Task: estimate the DFT (PBE) result for orthorhombic Ca1 Pb1 Pd2 Zr1 in Cmmm, orthorhombic (P = 1 GPa).
Answer: density of states within about 0.2 eV of the Fermi energy 0.510 states/eV per atom

Q: What does r2SCAN meta-GGA give for monoclinic Ge1 Si3 Ti3 Zr1 in Pm, monoclinic?
A: The density of states within about 0.2 eV of the Fermi energy is 0.278 states/eV per atom.

Task: estimate the r2SCAN meta-GGA result for tetragonal Cd1 P2 Ti2 in P4mm, tetragonal (P = 10 GPa).
Answer: density of states within about 0.2 eV of the Fermi energy 0.777 states/eV per atom

Q: What does DFT-LDA give for trigonal Co2 Ge6 Ni1 in P-3m1, trigonal (remark: doubtful)?
A: The density of states within about 0.2 eV of the Fermi energy is 0.291 states/eV per atom.